DFT results

* Pd3Fe2Co (space group Cm, monoclinic): MACE-MPA-0 (machine-learned potential) Hill-averaged shear modulus GH 60.28 GPa, E_Hill 160.4 GPa, Voigt-Reuss-Hill Poisson ratio ν_VRH 0.331, polycrystalline longitudinal elastic wave velocity vl 4.934 km/s, transverse acoustic velocity vT in polycrystalline form 2.483 km/s, ΘD (elastic) 345.1 K
* LaSc3As4Se4 (space group Pm, monoclinic), (010) plane strained biaxially by +0.75%: M06 calculated Eg (direct) 1.706 eV